formula & symmetry & case & method & remark & result & expt. \\
\hline
V$_{3}$As$_{2}$Se$_{3}$ & #189 & - & SevenNet-0 (machine-learned potential) & - & mean atomic volume 18.4 Å^3/atom & - \\
Sn3GeS8 & - & sheet & PBEsol & - & a 3.581 Å; unit-cell edge length b 12.41 Å; mean nearest-neighbor separation 2.499 Å; vertical distance between the top and bottom atoms 3.030 Å; shortest S–X distance (X in the first shell) 2.405 Å; longest S bond length in the first coordination shell 2.577 Å & - \\
zirconium tribromide & #193 & +2.4% biaxial strain in the (11-20) plane & r2SCAN+D3(BJ) & - & a 6.874 Å; length of lattice vector c 6.352 Å; mass density 4.300 g/cm^3; mean nearest-neighbor separation 2.703 Å; shortest Zr–X distance (X in the first shell) 2.701 Å; longest Zr bond length in the first coordination shell 2.705 Å & unstrained ZrBr3 (hexagonal, P63/mcm): density 4.52 g/cm³; unstrained ZrBr3 (β-TiCl3 type, P63/mcm): a = 6.75, c = 6.32 Å (X-ray diffraction) \\
TaSiCSn & #25 & at 10 GPa & PBEsol & - & electronic DOS in a window of about ±0.2 eV centered on the Fermi energy 0.456 states/eV per atom & - \\
Zr2SnMoS8 & P2/m & - & PBEsol & doubtful: it includes the strain energy of another functional's geometry & enthalpy of formation -0.99 eV/atom & - \\
InB$_{2}$Sb$_{2}$As & #156 & at 6 GPa & LDA & - & electronic DOS in a window of about ±0.2 eV centered on the Fermi energy 0.123 states/eV per atom & - \\
ordered Ge$_{0.5}$Sn$_{1.5}$C$_{3}$ & #160 & - & rev-vdW-DF2 & - & mass density 6.326 g/cm^3; mean nearest-neighbor separation 1.883 Å; a 3.036 Å; length of lattice vector c 49.41 Å; first-shell ⟨d⟩ at the Sn site 2.339 Å & - \\
CrTaS4 & P-6m2 & at 0.5 GPa & rev-vdW-DF2 & - & computed band gap 0.00 eV & - \\
trilithium phosphate & #139 & - & r2SCAN & - & average electron effective mass 1.04 m_e & - \\
Ga$_{2}$MgSiO$_{6}$ & #187 & at 3 GPa & HSE06@PBE & - & computed lowest direct bandgap 2.516 eV & - \\
ZrWS4 & P-6m2 & +2% biaxial strain in the (0001) plane, other dimensions held & PBE+D3(BJ) & - & mean nearest-neighbor separation 2.501 Å; shortest S–X distance (X in the first shell) 2.466 Å; longest S bond length in the first coordination shell 2.537 Å & - \\
Al$_{3}$AgLi$_{2}$O$_{6}$ & #12 & -1.6% biaxial strain in the (001) plane & PBE & - & average electron effective mass 0.47 m_e & - \\